compound; system; functional; remark; infrared intensity (per cell, field normal to the surface) [km/mol]
SiO2 (amorphous, surface OH: 4.1 nm⁻²); band of the O-H stretch of hydrogen-bonded OH bonded to Si (one mode per cell) at the reacting site after the step O-H* + O-Si(nPr)Cl2* → (O)2Si(nPr)Cl* + HCl (earlier: Si(nPr)Cl3 binds at O-H and loses Cl as HCl), 1.5 nm² cell; r2SCAN+rVV10; "not checked against measurements; one small patch, and a learned potential made the glass; the product may have lower forms"; 5.7
H-covered Si(001)-2×1; "band of the twist of SiH2 bonded to two Si (2 modes per cell) at the reacting site before the step H* + H* → H2(g) (with both atoms from the first of two neighbouring top atoms that aren't dimerised (SiH-H and SiH-H); each site atom also has an outer H), 2.4 nm² cell"; r2SCAN+rVV10; not checked against measurements; 0.0
β-Si3N4(0001) (OH: 6.0 nm⁻², NH: 6.0 nm⁻²); "band of the bend of NH bonded to two Si (the higher in wavenumber of 2 such; 2 modes per cell) at the reacting site before the step O-H* + HfCl4 → O-HfCl3* + HCl, 1.5 nm² cell"; HSE06-D3(BJ); not checked against measurements; 34
pristine Ag(111); "band of the antisymmetric Si-C stretch of CH3 bonded to Si (mixed with the rock of CH3 bonded to Si; one mode per cell) at the reacting site after the step SiMe3(NMe2) → SiMe3* + NMe2*, 1.2 nm² cell"; DFT-PBEsol; "not checked against measurements; the product may have lower forms"; 0.0
InGaZnO4 (amorphous, surface OH: 6.9 nm⁻²); band of the symmetric C-H stretch of CH3 bonded to C (2 modes per cell) at the reacting site before the step O-SiH2(NEt2)* + H2O → O-SiH2(OH)* + HNEt2 (earlier: SiH2(NEt2)2 binds at O-H and loses NEt2 as HNEt2), 1.2 nm² cell; DFT-PBEsol; "not checked against measurements; one small patch, and a learned potential made the glass"; 10
AlN(10-10) slab with a single H adsorbed on every top-layer N and a single OH on every top-layer Al; "band of the bend of NH bonded to three Al (the lower in wavenumber of 2 such; one mode per cell) at the reacting site before the step O-H* + HfCl4 → O-HfCl3* + HCl, 0.9 nm² cell"; DFT-PBEsol; not checked against measurements; 0.1
pristine Ru(0001); band of the symmetric W-F stretch of F bonded to W (one mode per cell) at the reacting site after the step WF5* → WF4* + F* (earlier: WF6 dissociates at its bond to F), 1.0 nm² cell; rev-vdW-DF2; "not checked against measurements; the product may have lower forms"; 53
hydroxylated alpha-Al2O3 (0001) carrying 15.3 × 10¹⁴ bridging OH/cm²; "band of the rock of CH2 bonded to two C (mixed with the rock of CH3 bonded to C; one mode per cell) at the reacting site after the step O-H* + Ru(EtCp)2 → O-Ru(EtCp)* + EtCpH, 1.4 nm² cell"; DFT-PBEsol; "not checked against measurements; the product may have lower forms"; 0.1